First-principles data

[RPBE] diffusion of the pair of substitutional Al and a vacancy on Ti sites along the Σ13 (510)[001] symmetric tilt grain boundary in rock-salt TiN (remark: not checked against measurements): segregation energy of the defect from the TiN lattice interior (negative = trapped at the boundary) = -0.57 eV